DFT results

argutite (germanium dioxide), vanadium incorporated on the Ge sublattice, charge -1, spin 1, about D2h symmetry, nucleus: Ge with 6 O at 1.85 to 1.93 Å, 3.42 Å from the atom with the most spin, mean of 4 alike | HSE06 hybrid DFT | e²qQ/h of ⁷³Ge: 11.2 MHz | asymmetry parameter η: 0.56 | Voronoi atomic spin population ρ: 0.002 electrons | local s-channel spin population (PAW-sphere projection): 0.002 electrons | net p-electron spin within the atom's projector augmented-wave sphere: 0.001 electrons
corundum (alumina), Ge incorporated on the Al sublattice next to C incorporated on the O sublattice, charge 0, spin 1/2, about C1 symmetry, nucleus: Ge with 1 C at 1.83 Å and 5 O at 1.88 to 2.09 Å, part of the defect, 1.83 Å from the atom with the most spin | HSE06 hybrid DFT | e²qQ/h of ⁷³Ge: 81.9 MHz | asymmetry parameter η: 0.22 | Voronoi atomic spin population ρ: 0.011 electrons | local s-channel spin population (PAW-sphere projection): -0.008 electrons | net p-electron spin within the atom's projector augmented-wave sphere: -0.001 electrons | d-orbital spin population in the atom's PAW sphere: 0.009 electrons